First-principles data

formula	space group	case	functional	result
monoclinic Sr₂SnTe₃	No. 15	-	PET-MAD-S 1.6 (machine-learned potential)	Debye temperature ΘD from the average sound velocity 203.8 K
tetragonal CaMg₅Sc₄	No. 123	La replacing Sc (next to 8 Mg and 6 Sc), 1 out of 16	HSE12s	near-Fermi-level density of states (DOS, window half-width ≈ 0.4 eV) 0.780 states/eV per atom
tetragonal BaSrPt₂Al₁₂	No. 139	-	PBEsol	near-Fermi-level density of states (DOS, window half-width ≈ 0.4 eV) 0.280 states/eV per atom; mixing energy relative to BaPtAl₆ and SrPtAl₆ in the P4/mmm structure 0.619 meV/atom
scheelite scandium vanadate	-	neutral vanadium vacancy, 24 atoms/cell	PBEsol	total spin magnetic moment of the cell 5 μB; maximum site-projected spin moment 0.895 μB
trigonal CsMnBiCl₆	No. 149	(112̄0) surface, thickness t = 3.4 Å	AM05	net magnetization 0.56 μ_B/atom
Mg14GaSn	P4/mmm	neutral Ga-on-Mg antisite (site 4 of 5), 32-atom cell, from the pure elements	SevenNet-l3i5 (machine-learned potential)	defect formation enthalpy ΔHf -0.17 eV
hexagonal LaPd₂Ga	No. 194	-	PET-MAD-S 1.6 (machine-learned potential)	VRH shear modulus G 29.18 GPa; E_Hill 79.27 GPa; C11 152.7 GPa; C12 85.98 GPa; C13 65.18 GPa; C33 115.5 GPa
monoclinic Co₂Hf₃Si₄	No. 12	-	PBEsol	lowest optical-branch frequency at the BZ center (negative for an imaginary mode) 78.79 1/cm